Calculated properties

Compound	System	Theory	Remark	Result
(001) face of silicon (2×1 structure, rest of the surface covered with H)	band of the antisymmetric deformation of GeH3 bonded to Ge (4 modes per cell) at the reacting site after the step Ge2H6(g) → GeH3* + GeH3* (at neighbouring atoms of two dimers in one row (bare Ge and bare Ge)), cell area 2.4 nm²	rev-vdW-DF2	not checked against measurements; the product may have lower forms	IR intensity per cell from the dynamic dipole normal to the surface 4.5 km/mol
Cl-terminated (-111) surface of monoclinic HfO2 with 9.2 Cl atoms per nm²	reaction Hf* + 4 Cl* + Htfac(g) → Hf vacancy + HfCl3(tfac)(g) + HCl(g) (tfac = trifluoroacetylacetonate) at a top Hf atom (originally bonded to 4 O and 3 Cl), 1.31 nm² surface cell	rev-vdW-DF2//r²SCAN+rVV10	r2SCAN+rVV10 missed its lab check on which materials etch; includes the strain of a crowded layer; may include a rearrangement of the surface	net reaction energy per atom removed 0.58 eV